Calculated properties

* gaseous InMe2(SMe), name: (methanethiolato)dimethylindium: binary-encounter-Bethe (BEB) theory on G0W0 levels//ωB97X-D3(BJ) (remark: this method missed its lab check) peak value of the total electron ionisation cross-section Q_ion 18.7 Å²
* rhombohedral perovskite lanthanum aluminium oxide, diffusion of interstitial Br, path: the lowest for long-range travel, charge -1: PBEsol (remark: rough, as the host's stress is far from linear; a rival form or path lies close; an unconfirmed saddle; not checked against measurements) migration volume (positive if pressure raises the barrier) 0.8 Å^3, dE_m/dε for in-plane biaxial strain, (001) plane (ε > 0 in tension) -8 meV/%, smallest signed change in migration barrier per unit tensile strain over all orientations, uniaxial stress along [100] -72 meV/%, upper limit over orientations of the slope of hopping barrier versus tensile strain, uniaxial loading along [100] 46 meV/%
* SiH2F2(ads) on HfSi(210) (Si-term., b < c < a): detailed balance with unit sticking on optB88-vdW//rev-vdW-DF2 (remark: the same calculation in rev-vdW-DF2 missed its lab check on binding energies; some starts fell apart, so it may be short-lived) base-10 logarithm of the desorption rate constant in s⁻¹ at 200 °C 3.7, base-10 logarithm of the desorption rate constant in s⁻¹ at 300 °C 6.0, base-10 logarithm of the desorption rate constant in s⁻¹ at 400 °C 7.5
* carbon in Fd-3m, cubic, Be_C–N_C center, lowest-energy structure taken separately for each charge: HSE06 (0/-) charge transition level above the VBM 1.25 eV, pressure coefficient of the (0/-1) charge transition level with respect to the valence band edge -1 meV/GPa, shift per unit pressure of the (0/-1) trap depth measured from the conduction band edge, EC − ET 7 meV/GPa
* rock-salt SrO with 4 Be for Sr in 16 formula units, one quasi-random cell, stress-free, space group P1, pseudocubic axes a ≤ b ≤ c: PBEsol (remark: not checked against measurements; includes local shifts around the defects) average Sr polar off-centering along a 0.027 Å, mean polar off-centring of strontium along the b axis 0.076 Å, polar displacement parallel to c averaged over strontium sites 0.039 Å, ionic polarisation using formal charges 14.9 μC/cm2
* amorphous In2O3, reaction In-O + HBr → In-Br + H-O of one molecule with one In-O bond, at one 2.24 Å bond picked for a low transition state, with the attacked In bonded to 5 O, and the leaving O to 4 In at angles of 97°, 101° and 135° to the bond: r²SCAN+rVV10 (remark: a learned potential made the glass; other bonds change too; the molecule falls apart with no barrier) ZPVE contribution to the reaction energy ΔEr (w.r.t. the gas-phase reactant and guest-free glass) 0.18 eV
* ordered GeSe0.75S0.25 in P-1, triclinic, vanadium dopant on a Ge site, chemically ordered alloy, 2i lattice site, coordination shell of 1 S and 2 Se with mean radius 2.53 Å: r²SCAN+rVV10 with HSE06 band edges (remark: a charge may not be stable; this method missed its lab check) max. stable charge state q 1 e, lowest stable charge state 0.00 e
* zinc-blende GaAs in F-43m, O on As's site next to Si on Ga's site, charge +1, spin 1/2, about C1 symmetry, nucleus: As with 4 Ga at 2.44 to 2.45 Å, 2.45 Å from the atom with the most spin: DD-PBE0 on HSE06 geometries (remark: this charge is never the stable one) arsenic-75 quadrupolar coupling constant CQ 22.4 MHz, Voronoi spin population of the atom 0.064 electrons
* zircon (ZrSiO4), Al_Si–F_O center, charge -1, spin 1/2, about Cs symmetry, nucleus: Si with 4 O at 1.61 to 1.63 Å, 3.67 Å from the atom with the most spin, mean of 2 alike: DD-PBE0 on HSE06 geometries Voronoi spin population of the atom 0.005 electrons
* tetragonal (P42/nmc) Hf0.5Zr0.5O2 with C on 3.12% of the anion sites and compensating vacancies on 3.12% of the O sites, stress-free, one quasi-random Hf16Zr16C2O60 cell: LDA (remark: the same calculation in r2SCAN+rVV10 missed its lab check) one third of the trace of the static dielectric tensor at fixed strain 39.1, lowest principal low-frequency permittivity at constant strain, electronic plus ionic 21.7, intermediate principal value of the clamped static dielectric tensor 43.4, largest principal static dielectric constant at fixed strain 52.3
* (101) surface of α-cristobalite SiO2 with 4.9 Q³ silanols/nm², band of the O-H stretch of hydrogen-bonded OH bonded to Si (one mode per cell) at the reacting site before the step O-HfCl3* + H2Se → O-HfCl2(SeH)* + HCl (earlier: HfCl4 binds at O-H and loses Cl as HCl), cell area 1.6 nm²: PBEsol average length of the bonds undergoing the stretching vibration 0.985 Å
* Hf0.5Zr0.5O2 (polar orthorhombic, No. 29) doped with Sc and V on 9.38% and 9.38% of the cation sites respectively, σ = 0, single SQS configuration, Hf13Zr13Sc3V3O64: r²SCAN+rVV10 Bader charge of Sc (average) 2.13 e, Bader charge of Hf (average) 2.72 e, Bader charge of Zr (average) 2.69 e, Bader charge of V (average) 2.35 e, Bader charge of O (average) -1.31 e